Task: estimate the GGA-PBE result for Li2Mg3As2Te [P4/mmm] (on the lattice of Li2Mg3As2Se).
Answer: electronic DOS in a window of about ±0.2 eV centered on the Fermi energy 0.262 states/eV per atom